According to PBEsol, cubic Zr-Zn-Ga compound ZrZn₂Ga [Fm-3m, No. 225] has a density of states within about 0.2 eV of the Fermi level of 0.567 states/eV per atom, a mean Fermi velocity of 6.364 10⁵ m/s, a Drude plasma energy (mean over directions) of 6.687 eV and a resistivity times mean free path, ρλ (mean over directions) of 7.828 10⁻¹⁶ Ω m².
At the HISS level, LaGa3Al [I4mm] shows a density of states within about 0.2 eV of the Fermi level of 0.270 states/eV per atom.
According to PBEsol, monoclinic KRbTiF₄Cl₂ [Cm, No. 8] has a bulk modulus of 17 GPa.
According to HISS, tetragonal BSb [P4₂/mnm, No. 136] has a lowest optical phonon at the zone centre (negative if imaginary) of 40.72 cm⁻¹.
According to LDA, tetragonal vanadium silicide V₂Si [I4/mcm, No. 140] has a lowest optical phonon at the zone centre (negative if imaginary) of 150.3 cm⁻¹.
At the PBEsol0+SOC level, rhombohedral CsSbSTe [R3m, No. 160] shows a volume of 33 Å³/atom.
According to MACE-MPA-0 (machine-learned potential), tetragonal V-Mo-Rh compound V₂MoRh [P4/mmm, No. 123] has a volume of 14 Å³/atom.
At the MACE-MPA-0 (machine-learned potential) level, tetragonal strontium iron cobalt phosphide SrFeCoP₂ [I-4m2, No. 119] shows an elastic constant C44 of 35.30 GPa, a Poisson's ratio (Hill average) of 0.287, a longitudinal speed of sound in a polycrystal of 5.365 km/s, a transverse speed of sound in a polycrystal of 2.932 km/s and an elastic Debye temperature of 382.8 K.
At the LDA level, trigonal Cd₂Zn₂SSe₃ [P3m1, No. 156] shows a mean electron effective mass of 0.08 m_e.
According to HSE06, tetrataenite (NiFe) (uniaxial [100] strain of +3%) has a theoretical band gap of 0.0 eV.
According to r2SCAN+D3(BJ)-ATM, cubic strontium scandium niobium oxide Sr₂ScNbO₆ [Fm-3m, No. 225] has a mean electron effective mass of 0.62 m_e.
At the PBEsol level, TiAlAg2 [Cmcm] (remark: doubtful: the cell and its end members may not have kept one structure) shows an energy of mixing from TiAg3 and TiAl3 in the P63/mmc structure of -63.65 meV/atom.
According to r2SCAN, HfSnGe2O8 [Imm2] (remark: doubtful: two programs disagree under PBEsol) has a mean lattice thermal conductivity at 300 K of 9.110 W/(m K) and a mean lattice thermal conductivity at 300 K with a single isotope of each element of 9.212 W/(m K).
At the WC level, AuGaSe2 [C2] shows a theoretical band gap of 1.4 eV.
According to BLYP, Pd [Fm-3m] (+1.6% uniaxial strain along [111], other dimensions held) has a resistivity times mean free path, ρλ (in the basal plane) of 4.688 10⁻¹⁶ Ω m², a resistivity times mean free path, ρλ (along c) of 5.428 10⁻¹⁶ Ω m², an energy relative to the unstrained cell of 2.394 meV/atom and a uniaxial stress, positive in tension of 2.748 GPa.
At the LDA level, tetragonal Ca-In compound Ca₄In [I4/m, No. 87] shows a lowest optical phonon at the zone centre (negative if imaginary) of 93.65 cm⁻¹.